Calculated properties

Task: estimate the r2SCAN+U result for triclinic CoAg4F7 in P-1, no. 2.
Answer: B/G 4.12, compressional wave velocity 3.21 km/s, transverse speed of sound 1.37 km/s, Debye-averaged speed of sound 1.55 km/s, Debye temperature TD 193 K and minimum lattice thermal conductivity 0.58 W/mK

Task: estimate the r2SCAN result for Sc7C5 in C2/m (remark: metallic, and in good metals electrons carry most of the heat).
Answer: B/G 2.74, compressional wave velocity 7.26 km/s, transverse speed of sound 3.60 km/s, Debye-averaged speed of sound 4.04 km/s, Debye temperature TD 496 K and minimum lattice thermal conductivity 1.4 W/mK

Task: estimate the r2SCAN result for Ti4ZnSn in C2/m (remark: metallic, and in good metals electrons carry most of the heat).
Answer: B/G 1.75, compressional wave velocity 5.76 km/s, transverse speed of sound 3.28 km/s, Debye-averaged speed of sound 3.64 km/s, Debye temperature TD 420 K and minimum lattice thermal conductivity 1.0 W/mK

Task: estimate the r2SCAN result for tetragonal Co2MnMgC in P4/mmm, no. 123 (remark: metallic, and in good metals electrons carry most of the heat).
Answer: B/G 1.47, compressional wave velocity 6.47 km/s, transverse speed of sound 3.87 km/s, Debye-averaged speed of sound 4.28 km/s, Debye temperature TD 561 K and minimum lattice thermal conductivity 1.5 W/mK

Task: estimate the r2SCAN result for LaYSi in I4/mmm (remark: metallic, and in good metals electrons carry most of the heat).
Answer: B/G 1.61, compressional wave velocity 4.59 km/s, transverse speed of sound 2.68 km/s, Debye-averaged speed of sound 2.97 km/s, Debye temperature TD 290 K and minimum lattice thermal conductivity 0.60 W/mK

Task: estimate the r2SCAN+rVV10 result for monoclinic InSbSeS2 in P21/m, no. 11.
Answer: B/G 1.61, compressional wave velocity 2.93 km/s, transverse speed of sound 1.71 km/s, Debye-averaged speed of sound 1.89 km/s, Debye temperature TD 190 K and minimum lattice thermal conductivity 0.40 W/mK

Q: What does r2SCAN give for trigonal Bi2AuNi in P-3m1, no. 164 (remark: metallic, and in good metals electrons carry most of the heat)?
A: The B/G is 3.39, the compressional wave velocity is 3.16 km/s, the transverse speed of sound is 1.45 km/s, the Debye-averaged speed of sound is 1.64 km/s, the Debye temperature TD is 173 K and the minimum lattice thermal conductivity is 0.42 W/mK.

Q: What does r2SCAN give for Hf3NiPt2Zn3 in P-62m (remark: metallic, and in good metals electrons carry most of the heat)?
A: The B/G is 3.40, the compressional wave velocity is 4.13 km/s, the transverse speed of sound is 1.90 km/s, the Debye-averaged speed of sound is 2.14 km/s, the Debye temperature TD is 251 K and the minimum lattice thermal conductivity is 0.68 W/mK.

Task: estimate the r2SCAN result for trigonal Zr10GeSb6 in P-31m, no. 162 (remark: metallic, and in good metals electrons carry most of the heat).
Answer: B/G 1.90, compressional wave velocity 5.17 km/s, transverse speed of sound 2.88 km/s, Debye-averaged speed of sound 3.20 km/s, Debye temperature TD 341 K and minimum lattice thermal conductivity 0.78 W/mK

Task: estimate the r2SCAN result for Cu5Ge2 in R-3m (remark: metallic, and in good metals electrons carry most of the heat).
Answer: B/G 6.67, compressional wave velocity 4.29 km/s, transverse speed of sound 1.52 km/s, Debye-averaged speed of sound 1.73 km/s, Debye temperature TD 216 K and minimum lattice thermal conductivity 0.72 W/mK

Q: What does r2SCAN give for tetragonal Pt6PdSc in P4/mmm, no. 123 (remark: metallic, and in good metals electrons carry most of the heat)?
A: The B/G is 2.77, the compressional wave velocity is 4.40 km/s, the transverse speed of sound is 2.17 km/s, the Debye-averaged speed of sound is 2.44 km/s, the Debye temperature TD is 291 K and the minimum lattice thermal conductivity is 0.78 W/mK.

Task: estimate the r2SCAN result for tetragonal Co5Zr4Sc in P4/mmm, no. 123 (remark: metallic, and in good metals electrons carry most of the heat).
Answer: B/G 1.80, compressional wave velocity 5.51 km/s, transverse speed of sound 3.11 km/s, Debye-averaged speed of sound 3.46 km/s, Debye temperature TD 406 K and minimum lattice thermal conductivity 1.0 W/mK